Formula; Symmetry; System; Theory; Remark; Result
rhombohedral Cd1 S3 Se3 Zn5; R3; neutral vacant Se site (Va_Se), simulation box of 24 atoms; hybrid DFT (HSE06); -; "calculated largest E_g near the Fermi energy 2.109 eV; calculated energy of the lowest unoccupied state relative to the highest occupied state 2.109 eV"
monoclinic S3 Ta2(110) slab; P21/m; thickness t = 8.6 Å; DFT (r2SCAN); -; VBM depth below vacuum 3.4 eV
Ti4InGeC2; P-6m2; neutral In vacancy, 32-atom cell, from the pure elements; SevenNet-l3i5 (machine-learned potential); -; formation energy E_f 1.7 eV
trigonal Ge1 S2 Sc3; P-3m1; -; DFT (r2SCAN); -; volume 19 Å³/atom
cubic Ba1 Ca1 In1 Zn1(110) slab; F-43m; thickness t = 13.9 Å; DFT-PBEsol; -; workfunction 2.9 eV
Ba4MgIn; P4/mmm; (110) surface, 9.0 Å film; hybrid DFT (HSE06); doubtful: it includes the strain energy of another functional's geometry; γ_surf 0.4 J m-2
hexagonal Pd6 Sn2 Te1; P-62m; neutral vacant Sn site (Va_Sn), 27-atom supercell, elemental reference states; r2SCAN+SOC; doubtful; formation energy E_f 1.9 eV
tetragonal Mo1 Nb7; I4/mmm; W-for-Mo substitution (W_Mo), 1 of 4 replaced; DFT (r2SCAN); -; substitution energy E_sub 0.2 eV
monoclinic As5 Ga1 In5 Sb1; Cm; neutral vacant As site (Va_As) (site 5 of 5), simulation box of 36 atoms; hybrid DFT (HSE06); -; "calculated largest E_g near the Fermi energy 0.624 eV; calculated energy of the lowest unoccupied state relative to the highest occupied state 0.000 eV"
Zr3NbC2N2; R-3m; (11-20) surface, 4.8 Å film; BEEF-vdW; -; density of states within about 0.2 eV of the Fermi energy 0.526 states/eV per atom
S8 Sn2 Ta1 Ti1; -; neutral vacant S site (Va_S) (next to 1 Sn and 2 Ta) in a sheet, simulation box of 36 atoms; TASK; doubtful; workfunction 5.3 eV
rhombohedral C1 Cr1 N1 Zr1(11-20) slab; R3m; thickness t = 6.3 Å; DFT (LDA); not the ground state; "density of states within about 0.2 eV of the Fermi energy 0.601 states/eV per atom; electron spin polarization in an energy window around E_F -7.40 %; max. atomic spin moment m_s 1.524 Bohr magnetons"
trigonal In1 Si1 Te3; P-31m; Nb-for-Si substitution (Nb_Si), 1 of 6 replaced; hybrid DFT (HSE06); -; "calculated largest E_g near the Fermi energy 0.588 eV; calculated energy of the lowest unoccupied state relative to the highest occupied state 0.000 eV"
trigonal Ag1 Au1 Cu1 In1(11-20) slab; P3m1; thickness t = 7.5 Å; r2SCAN+SOC; -; workfunction 4.4 eV
GaAl3As2Sb2; Cm; -; DFT-PBEsol; -; electron effective mass m* 0.09 m_0
trigonal Al4 Ga1 In1 P6; P3m1; Zn-for-In substitution (Zn_In), 1 of 4 replaced; DFT (r2SCAN); doubtful: the moment doesn't fit the electron count, so bands are partly filled on this k-mesh; "net spin magnetic moment per cell 0.556 Bohr magnetons; max. atomic spin moment m_s 0.084 Bohr magnetons"